formula & system & theory & remark & base-10 logarithm of the reaction probability per incident gas molecule at 300 °C, if not blocked by the layer \\
\hline
bond-breaking step RuOF4* → RuF4* + O* on oxygen-precovered ruthenium (0001), 9.8 O nm⁻² & lateral cell area: 1.02 nm² & harmonic transition-state theory on r2SCAN+rVV10//rev-vdW-DF2 & the same calculation in rev-vdW-DF2 missed its lab check on clean surfaces' barriers; may be too fast, as any rise to the separated fragments isn't counted & 0.0 \\